With DFT-PBE, we obtain for ordered Nb0.5Ta0.5C in P4/mmm an average DOS within approximately ±0.2 eV of the Fermi level of 0.338 states/eV per atom and an average band velocity magnitude at E_F of 8.485 10⁵ m/s.

Calculations on KLaTi2O6 in Amm2 (on the lattice of KLaZr2O6) with LAK yield a theoretical E_g of 2.85 eV.